Computed values

isolated neutral Mn–Sr atom pair, collision: head-on, energy: CM frame, electronic state: lowest found by scalar-relativistic LDA (remark: not checked against measurements) → turning-point distance for a collision energy of 1000 eV 0.577 angstrom, turning-point distance for a collision energy of 3000 eV 0.3989 angstrom
bare AlN(10-10), C atom (bonded to 3 H and C) of intact adsorbed acetic acid, coverage 1.08 per nm² by HSE06 ΔSCF on r2SCAN+rVV10 geometries (remark: its lab check passed, but had no case like this; at best metastable, as a reacted form is lower) → C 1s BE (vs. E_vac of the adsorbate-free surface, one-point calibration to experiment) 288.86 eV
amorphous In-Zn mixed oxide with a molar In-to-Zn ratio of 1:1, In atom (bonded to 5 O; 2.59 Å from the defect) at interstitial H (charge -1; as a hydroxyl; nearest metals Zn at 2.4 Å, Zn at 2.5 Å, In at 2.5 Å, In at 2.6 Å and In at 2.7 Å) by LAK on r2SCAN geometries (remark: such values missed their lab check, which had only other elements; a learned potential made the glass; it may ionize in a larger cell; metals trap two of the electrons, and in HSE06 such forms are almost never as stable as charge +1; includes a lasting rearrangement of the glass) → C_Q(¹¹⁵In) -131 MHz
Ru(0001), with a quarter layer of O in hcp hollows (2×2), C atom (bonded to 3 H and C) of intact adsorbed HexSH, coverage 0.99 per nm² by r2SCAN on r2SCAN+rVV10 geometries → Q_Bader of C (ground state) -0.01 e, final-state Bader charge of C, including the core-hole charge -1.12 e, screening electrons gained by the adsorbate with the core hole (Bader count, which overstates charge transfer) 0.37
polar orthorhombic (Pca21) Hf0.5Zr0.5O2 with Gd on 6.25% of the cation sites and compensating vacancies on 1.56% of the O sites, (111) film at -2% biaxial strain, one quasi-random Hf15Zr15Gd2O63 cell, single domain, axis 1 the long one and 3 along the polarization as counted from fluorite by r2SCAN+rVV10 (remark: not checked against measurements) → second-order elastic constant C11 411 GPa, second-order elastic constant C22 394 GPa, second-order elastic constant C33 381 GPa, second-order elastic constant C23 134 GPa, second-order elastic constant C13 139 GPa, second-order elastic constant C12 175 GPa
an isolated pair of neutral P and Pb atoms, lowest electronic state found, relative to the separate atoms by scalar-relativistic LDA (remark: not checked against measurements; lacks spin-orbit coupling, which matters here) → interaction energy at a separation of 1.6 Å 8.045 eV, interaction energy at a separation of 1.8 Å 0.615 eV, interaction energy at a separation of 2 Å -2.458 eV, interaction energy at a separation of 2.2 Å -3.419 eV
ordered Hf0.5Zr0.5O2 (Cmmm), Er incorporated on the Zr sublattice (Er(Zr)) by DD-RSH-CAM → nearest-neighbor Er-O distance (charge state +1) 2.10 angstrom, Er displacement from the ideal lattice site, charge state +1 0.37 angstrom, nearest-neighbor Er-O distance (charge state 0) 2.15 angstrom, Er displacement from the ideal lattice site, charge state 0 0.14 angstrom, nearest-neighbor Er-O distance (charge state -1) 2.22 angstrom, Er displacement from the ideal lattice site, charge state -1 0.00 angstrom
an isolated pair of neutral Al and Ti atoms, lowest electronic state found, spin-unrestricted by scalar-relativistic r2SCAN → ⟨S²⟩ at 1.6 Å 0.77, ⟨S²⟩ at 1.8 Å 8.76, ⟨S²⟩ at 2 Å 8.76, ⟨S²⟩ at 2.2 Å 8.75
Sr-doped monoclinic Hf0.25Zr0.75O2 (P21/c) with Sr on 3.12% of cation sites and charge-compensating vacancies on 1.56% of O sites, cell and ions relaxed to zero stress, single Zr24Hf7SrO63 SQS cell by DFT-LDA (remark: not checked against measurements) → orientationally averaged ε_∞ 5.16
TiN(001)–amorphous Al2O3–TiN(001) junction with O added at an areal density of 5.2 nm⁻², model's 39 N atoms bonded to six Ti in the electrode in a stack by PBEsol on r2SCAN geometries (remark: atoms' shifts narrowly missed their lab check; one small model of the interface; the stack has a lower, rebuilt form) → mean initial-state N 1s binding energy shift relative to the electrode-interior average -0.16 eV, min. initial-state N 1s BE shift vs. the mean BE inside the electrode -0.40 eV, upper end of the range of initial-state N 1s XPS shifts relative to the mean line within the electrode 0.05 eV
amorphous In-Ga-Zn-O (In:Ga:Zn = 5:1:3), O atom (bonded to 2 In and 2 Zn; 2.77 Å from the defect) at an O vacancy (charge +2; the missing O was bonded to 3 In and 1 Ga; nearest metals In at 2.3 Å, In at 2.3 Å, Ga at 2.5 Å, In at 2.6 Å and In at 3.4 Å) by LAK on r2SCAN geometries (remark: such values missed their lab check; a learned potential made the glass; the sign means little, as η is near 1) → ¹⁷O quadrupole coupling C_Q (eQV_zz/h) 2.22 MHz
Si(111) with a full layer of H, one on each top Si atom, etch step (*Si)3SiH + HF(g) + NH3(g) → (*Si)3SiF + H2(g) + NH3(g) (HF replacing H, with NH3 as the proton's relay), cell area 1.15 nm² by r2SCAN+rVV10 → ΔE_ZPE for the barrier measured from the adsorbed state 0.06 eV, ZPVE correction to the saddle-point energy relative to isolated reactants 0.21 eV, ΔZPE of co-adsorption of both reactants, pre-reaction 0.15 eV, zero-point energy correction to the reaction energy, from separated reactants to separated products -0.12 eV